Calculated properties

Task: estimate the hybrid DFT (HSE06) result for Ba5Ta4O15 (space group P-3m1).
Answer: high-frequency dielectric constant 4.17

Q: What does PET-OMat (a learned potential that was trained on PBE), at its own relaxed structure and not DFT's give for hexagonal AlSc2 (space group P6_3/mmc)?
A: The formation enthalpy is -0.35 eV atom⁻¹.